Calculated properties

Calculations on C15H18N4 (P-1, triclinic) with r2SCAN+rVV10 yield a mean Bader basin volume V_Bader of C of 9.5 Å³, a mean Bader basin volume V_Bader of H of 6.5 Å³ and a mean Bader basin volume V_Bader of N of 14.3 Å³.

With r2SCAN, we obtain for AgIn4Bi intermetallic (C2/m, monoclinic) a mean Bader basin volume V_Bader of Ag of 20.6 Å³, a mean Bader basin volume V_Bader of In of 25.8 Å³ and a mean Bader basin volume V_Bader of Bi of 35.1 Å³.

Calculations on CaCr3(P2O7)2 (P21/c) with r2SCAN+U yield a mean Bader basin volume V_Bader of Ca of 13.2 Å³, a mean Bader basin volume V_Bader of Cr of 10.2 Å³, a mean Bader basin volume V_Bader of P of 2.8 Å³ and a mean Bader basin volume V_Bader of O of 14.5 Å³.

Calculations on CoFe2Br8 (cobalt iron bromide) (C2/m, monoclinic) with r2SCAN+U+rVV10 yield a mean Bader basin volume V_Bader of Co of 11.6 Å³, a mean Bader basin volume V_Bader of Fe of 12.3 Å³ and a mean Bader basin volume V_Bader of Br of 36.1 Å³.

Calculations on nickel tungstate (NiWO4) (P21/c, monoclinic) with r2SCAN+U yield a mean Bader basin volume V_Bader of Ni of 8.9 Å³, a mean Bader basin volume V_Bader of W of 8.5 Å³ and a mean Bader basin volume V_Bader of O of 12.0 Å³.

Calculations on Sn2OF2 (P42/nmc, tetragonal) with r2SCAN yield a mean Bader basin volume V_Bader of Sn of 21.4 Å³, a mean Bader basin volume V_Bader of O of 14.2 Å³ and a mean Bader basin volume V_Bader of F of 14.7 Å³.

With r2SCAN, we obtain for Y2ScAg (Imm2) a mean Bader basin volume V_Bader of Y of 22.0 Å³, a mean Bader basin volume V_Bader of Sc of 21.7 Å³ and a mean Bader basin volume V_Bader of Ag of 36.1 Å³.

Calculations on Ag3Au4Ga intermetallic (Immm, orthorhombic) with r2SCAN yield a mean Bader basin volume V_Bader of Ag of 16.6 Å³, a mean Bader basin volume V_Bader of Au of 19.0 Å³ and a mean Bader basin volume V_Bader of Ga of 13.0 Å³.